DFT results

| Compound | Space group | Theory | Result |
|---|---|---|---|
| Y7InSe5 | Cmcm | r2SCAN+rVV10 | number of 4p electrons per selenium atom in filled states 4.6; Se 4p-band center vs. EF (occupied states) -5.11 eV |
| AsMnPdPt4 | P4/mmm, #123 | r²SCAN | number of 3d electrons per manganese atom in filled states 5.4; Mn 3d-band center vs. EF (occupied states) -2.83 eV; number of 4d electrons per palladium atom in filled states 9.3; Pd 4d-band center vs. EF (occupied states) -2.85 eV; number of 5d electrons per platinum atom in filled states 9.0; Pt 5d-band center vs. EF (occupied states) -3.29 eV |
| C4H5BrN2S | Pca21, #29 | r2SCAN+rVV10 | number of 3p electrons per sulfur atom in filled states 4.3; DOS-weighted average of E − E_VBM over occupied S 3p states -1.27 eV; number of 4p electrons per bromine atom in filled states 5.7; DOS-weighted average of E − E_VBM over occupied Br 4p states -0.67 eV |
| Zr6ZnGa | Pm-3 | r²SCAN | number of 4p electrons per gallium atom in filled states 2.5; Ga 4p-band center vs. EF (occupied states) -2.36 eV |
| K7P4Pa | Pmn21, #31 | r2SCAN+rVV10 | number of 3p electrons per potassium atom in filled states 6.0; DOS-weighted average of E − E_VBM over occupied K 3p states -14.32 eV; number of 6d electrons per protactinium atom in filled states 3.3; number of 5f electrons per protactinium atom in filled states 1.5; DOS-weighted average of E − E_VBM over occupied Pa 5f states -0.55 eV; number of 3p electrons per phosphorus atom in filled states 4.3 |
| B6Co2Y5 | R-3m, #166 | r²SCAN | number of 4d electrons per yttrium atom in filled states 2.1; Y 4d-band center vs. EF (occupied states) -1.80 eV; number of 3d electrons per cobalt atom in filled states 7.8; Co 3d-band center vs. EF (occupied states) -2.02 eV; number of 2p electrons per boron atom in filled states 2.5; B 2p-band center vs. EF (occupied states) -4.62 eV |
| As2HgO6 | P-31m, #162 | r²SCAN | number of 5d electrons per mercury atom in filled states 9.9; DOS-weighted average of E − E_VBM over occupied Hg 5d states -4.27 eV; number of 4s electrons per arsenic atom in filled states 0.7; DOS-weighted average of E − E_VBM over occupied As 4s states -9.85 eV; number of 4p electrons per arsenic atom in filled states 1.2; DOS-weighted average of E − E_VBM over occupied As 4p states -5.65 eV |
| C18H12MnN2O4 | P-1, #2 | r2SCAN+rVV10 | number of 2p electrons per carbon atom in filled states 2.5; DOS-weighted average of E − E_VBM over occupied C 2p states -6.08 eV; number of 2p electrons per oxygen atom in filled states 4.7; DOS-weighted average of E − E_VBM over occupied O 2p states -4.63 eV |
| N2Sn5Sr6 | Pmmn, #59 | r²SCAN | number of 5s electrons per tin atom in filled states 1.5; Sn 5s-band center vs. EF (occupied states) -7.14 eV; number of 5p electrons per tin atom in filled states 3.2; Sn 5p-band center vs. EF (occupied states) -2.01 eV; number of 2p electrons per nitrogen atom in filled states 4.6; N 2p-band center vs. EF (occupied states) -2.44 eV |
| CuPd6Zn2 | P42/mnm, #136 | r²SCAN | number of 4d electrons per palladium atom in filled states 9.5; Pd 4d-band center vs. EF (occupied states) -2.53 eV; number of 3d electrons per copper atom in filled states 9.8; Cu 3d-band center vs. EF (occupied states) -2.27 eV; number of 3d electrons per zinc atom in filled states 10; Zn 3d-band center vs. EF (occupied states) -6.96 eV |
| Li2PbNpCl8 | P-1 | r2SCAN+U | number of 3p electrons per chlorine atom in filled states 5.4; DOS-weighted average of E − E_VBM over occupied Cl 3p states -1.85 eV |
| ZnSc4Se2S | P2/m | r²SCAN | number of 3p electrons per sulfur atom in filled states 4.8; S 3p-band center vs. EF (occupied states) -5.20 eV |
| Ba2Ge5Zn3 | Ibam, #72 | r²SCAN | number of 5p electrons per barium atom in filled states 6.0; Ba 5p-band center vs. EF (occupied states) -13.89 eV; number of 3d electrons per zinc atom in filled states 10; Zn 3d-band center vs. EF (occupied states) -7.66 eV; number of 4s electrons per germanium atom in filled states 1.7; Ge 4s-band center vs. EF (occupied states) -8.42 eV |
| IrLa8Rh2Ru | P2/m, #10 | r²SCAN | number of 4d electrons per rhodium atom in filled states 8.3; Rh 4d-band center vs. EF (occupied states) -2.86 eV; number of 5d electrons per iridium atom in filled states 8.0; Ir 5d-band center vs. EF (occupied states) -3.00 eV |
| In4PdZr3 | P4/mmm, #123 | r²SCAN | number of 4d electrons per zirconium atom in filled states 3.1; Zr 4d-band center vs. EF (occupied states) -1.58 eV; number of 4d electrons per palladium atom in filled states 9.4; Pd 4d-band center vs. EF (occupied states) -3.24 eV; number of 5s electrons per indium atom in filled states 1.0; In 5s-band center vs. EF (occupied states) -6.25 eV |
| NbS2 | P-6m2 | r2SCAN+rVV10 | number of 4d electrons per niobium atom in filled states 4.0; number of 3p electrons per sulfur atom in filled states 4.4; S 3p-band center vs. EF (occupied states) -3.20 eV |